First-principles data

| Formula | Space group | Theory | Electronic DOS in a window of about ±0.2 eV centered on the Fermi energy [states/eV per atom] |
|---|---|---|---|
| AlVC2 | P3m1 | DFT (LDA) | 0.272 |